DFT results

[collision-limit rate theory on ωB97M-V//ωB97X-D3(BJ)] gas-phase protolysis CuCl + CH3CH(CH3)OH → Cu(CH3CH(CH3)O) + HCl (remark: this method missed its lab check on rates; no saddle was found, and the real rate may be far lower; the pair may be trapped as a complex): upper bound on log10(k_∞/cm³ molecule⁻¹ s⁻¹) at 100 °C = -27.3, upper bound on log10(k_∞/cm³ molecule⁻¹ s⁻¹) at 200 °C = -23.7, upper bound on log10(k_∞/cm³ molecule⁻¹ s⁻¹) at 300 °C = -21.3, upper bound on log10(k_∞/cm³ molecule⁻¹ s⁻¹) at 400 °C = -19.6
[collision-limit rate theory on PW6B95-D3(BJ)//ωB97X-D3(BJ)] AlF3 + (CH3)2NNH2 → Al(CH3N(CH3)NH)F2 + HF (protonolysis, gas phase) (remark: the same calculation in ωB97M-V missed its lab check on rates; no saddle was found, and the real rate may be far lower; the pair may be trapped as a complex): upper bound on log10(k_∞/cm³ molecule⁻¹ s⁻¹) at 100 °C = -17.8, upper bound on log10(k_∞/cm³ molecule⁻¹ s⁻¹) at 200 °C = -16.1, upper bound on log10(k_∞/cm³ molecule⁻¹ s⁻¹) at 300 °C = -15.0, upper bound on log10(k_∞/cm³ molecule⁻¹ s⁻¹) at 400 °C = -14.2
[collision-limit rate theory on ωB97M-V//ωB97X-D3(BJ)] gas-phase proton-transfer reaction CuI + HCOOH → Cu(HCOO) + HI (remark: this method missed its lab check on rates; no saddle was found, and the real rate may be far lower): upper bound on log10(k_∞/cm³ molecule⁻¹ s⁻¹) at 100 °C = -21.6, upper bound on log10(k_∞/cm³ molecule⁻¹ s⁻¹) at 200 °C = -19.1, upper bound on log10(k_∞/cm³ molecule⁻¹ s⁻¹) at 300 °C = -17.5, upper bound on log10(k_∞/cm³ molecule⁻¹ s⁻¹) at 400 °C = -16.3
[collision theory for hard spheres 5 Å across] insertion reaction AlH(CH3)2 + SiH2 → AlH(SiH2CH3)(CH3) in the gas phase (remark: not checked against measurements; no saddle was found, and the real rate may be far lower; may be far slower at low pressure): upper bound on log10(k_∞/cm³ molecule⁻¹ s⁻¹) at 100 °C = -9.3, upper bound on log10(k_∞/cm³ molecule⁻¹ s⁻¹) at 200 °C = -9.3, upper bound on log10(k_∞/cm³ molecule⁻¹ s⁻¹) at 300 °C = -9.2, upper bound on log10(k_∞/cm³ molecule⁻¹ s⁻¹) at 400 °C = -9.2
[collision-limit rate theory on CCSD(T)//ωB97X-D3(BJ)] vapor-phase ligand metathesis of YCl3 with Si2H6 giving YHCl2 and SiH3SiH2Cl (remark: not checked against measurements; no saddle was found, and the real rate may be far lower): upper bound on log10(k_∞/cm³ molecule⁻¹ s⁻¹) at 100 °C = -29.1, upper bound on log10(k_∞/cm³ molecule⁻¹ s⁻¹) at 200 °C = -24.6, upper bound on log10(k_∞/cm³ molecule⁻¹ s⁻¹) at 300 °C = -21.6, upper bound on log10(k_∞/cm³ molecule⁻¹ s⁻¹) at 400 °C = -19.5
[collision-limit rate theory on CCSD(T)//ωB97X-D3(BJ)] gas-phase protolysis CuCl + (CH3)2NNH2 → Cu(CH3N(CH3)NH) + HCl (remark: the same calculation in ωB97M-V missed its lab check on rates; no saddle was found, and the real rate may be far lower; the pair may be trapped as a complex): upper bound on log10(k_∞/cm³ molecule⁻¹ s⁻¹) at 100 °C = -24.6, upper bound on log10(k_∞/cm³ molecule⁻¹ s⁻¹) at 200 °C = -21.4, upper bound on log10(k_∞/cm³ molecule⁻¹ s⁻¹) at 300 °C = -19.4, upper bound on log10(k_∞/cm³ molecule⁻¹ s⁻¹) at 400 °C = -17.9
[collision theory for hard spheres 5 Å across] gas-phase insertion Co(tmeda)Cl2 + SiH2 → Co(SiH2Cl)(tmeda)Cl, tmeda: tetramethylethylenediamine (remark: not checked against measurements; no saddle was found, and the real rate may be far lower; may be far slower at low pressure): upper bound on log10(k_∞/cm³ molecule⁻¹ s⁻¹) at 100 °C = -9.4, upper bound on log10(k_∞/cm³ molecule⁻¹ s⁻¹) at 200 °C = -9.3, upper bound on log10(k_∞/cm³ molecule⁻¹ s⁻¹) at 300 °C = -9.3, upper bound on log10(k_∞/cm³ molecule⁻¹ s⁻¹) at 400 °C = -9.2
[collision-limit rate theory on ωB97M-V//ωB97X-D3(BJ)] vapor-phase ligand metathesis of Ti(CH3)Cl3 with AlH3 giving TiH(CH3)Cl2 and AlH2Cl (remark: not checked against measurements; no saddle was found, and the real rate may be far lower): upper bound on log10(k_∞/cm³ molecule⁻¹ s⁻¹) at 100 °C = -10.6, upper bound on log10(k_∞/cm³ molecule⁻¹ s⁻¹) at 200 °C = -10.1, upper bound on log10(k_∞/cm³ molecule⁻¹ s⁻¹) at 300 °C = -9.7, upper bound on log10(k_∞/cm³ molecule⁻¹ s⁻¹) at 400 °C = -9.5